Computed values

Calculations on AuHf2Pd2 (Cmcm, No. 63) with DFT-HSE06 (remark: doubtful: it includes the strain energy of another functional's geometry) yield a ΔHf of -0.81 eV per atom.
With TPSS, we obtain for Al2In3Sb5 (R3m, No. 160) (remark: doubtful: it includes the strain energy of another functional's geometry) a ΔHf of -0.07 eV per atom.
Calculations on AlInSr6 (I4/mmm, No. 139) with PET-OMat-S (machine-learned potential) yield a ΔHf of -0.13 eV per atom.
With MACE-MPA-0 (machine-learned potential), we obtain for GeSbTe3 (P21/m, No. 11) (remark: doubtful: it includes the strain energy of another functional's geometry) a ΔHf of -0.11 eV per atom.
With vdW-DF2, we obtain for La4YSe5 (I4/mmm) (remark: doubtful: it includes the strain energy of another functional's geometry) a ΔHf of -1.88 eV per atom.
With DFT-r2SCAN, we obtain for La4In3GaO12 (P-1) a ΔHf of -2.87 eV per atom.
Calculations on a sheet of MoReS4 (Pmmn, No. 59) (1-layer slab) with MACE-MPA-0 (machine-learned potential) (remark: doubtful: it includes the strain energy of another functional's geometry) yield a ΔHf of -0.64 eV per atom.
With rev-vdW-DF2, we obtain for PbGeSe3 (P2/m) a ΔHf of -0.22 eV per atom.
With DFT (LDA), we obtain for Ti4SnBiN2 (P-6m2) (remark: doubtful: it includes the strain energy of another functional's geometry) a ΔHf of -1.24 eV per atom.
Calculations on Al2Mo2Ti (P4/mbm, No. 127) with SevenNet-0 (machine-learned potential) (remark: doubtful: it relaxed to a cell whose proportions differ from the given one's by over 8%) yield a ΔHf of -0.21 eV per atom.
Calculations on As2Pd7Sb2Zn (I4/mmm, No. 139) with DFT-r2SCAN (remark: doubtful: it includes the strain energy of another functional's geometry) yield a ΔHf of -0.35 eV per atom.
With BEEF-vdW, we obtain for Ba5Ca (P-62m) a ΔHf of 0.02 eV per atom.
With MACE-MPA-0 (machine-learned potential), we obtain for Mg2Pd5Pt7Sc2 (I-42m, No. 121) a ΔHf of -0.77 eV per atom.
With DFT-PBEsol, we obtain for AlAu4Ba2Ge3 (P-4m2, No. 115) a ΔHf of -0.57 eV per atom.
With DFT (LDA), we obtain for silver copper sulfide (Pnma, No. 62) (remark: doubtful: it includes the strain energy of another functional's geometry) a ΔHf of -0.13 eV per atom.
Calculations on MoSe4Ti (Cm, No. 8) with r²SCAN+D3(BJ) yield a ΔHf of -0.89 eV per atom.
With DFT-HSE06, we obtain for IrO3 (R-3c) (remark: doubtful: it includes the strain energy of another functional's geometry) a ΔHf of -0.24 eV per atom.
Calculations on Ir3CoSi2 (Pmc21) with DFT-r2SCAN (remark: doubtful: it includes the strain energy of another functional's geometry) yield a ΔHf of -0.46 eV per atom.
With DFT-HSE06, we obtain for N2TaW (Pc, No. 7) a ΔHf of -0.66 eV per atom.
With DFT-r2SCAN, we obtain for YAM (P21/c, No. 14) a ΔHf of -3.71 eV per atom.
With SevenNet-l3i5 (machine-learned potential), we obtain for Hf2N4NbV (Cm, No. 8) a ΔHf of -1.38 eV per atom.
With AM05, we obtain for CaGa3Mg (I-4m2, No. 119) (remark: doubtful: it includes the strain energy of another functional's geometry) a ΔHf of -0.38 eV per atom.
With DFT-PBEsol, we obtain for Ge2Pd2SSe (P21, No. 4) a ΔHf of -0.49 eV per atom.
Calculations on BiGa4P3 (P-43m, No. 215) with PBEsol+D3 yield a ΔHf of -0.20 eV per atom.